{"formula": "non-crystalline Ta-doped TiO2 (21 cation % Ta)", "xc": "r2SCAN+rVV10", "remark": "a learned potential made the glass; this method failed its lab check; its conductivities tend to be low", "Allen-Feldman thermal conductivity at 300 K [W/(m K)]": 1.05, "thermal diffusivity at 300 K [mm²/s]": 0.408}
{"formula": "non-crystalline Si24Al14.1O47N14.8", "xc": "r2SCAN+rVV10", "remark": "a learned potential made the glass; this method failed its lab check; its conductivities tend to be low", "Allen-Feldman thermal conductivity at 300 K [W/(m K)]": 1.08, "thermal diffusivity at 300 K [mm²/s]": 0.542}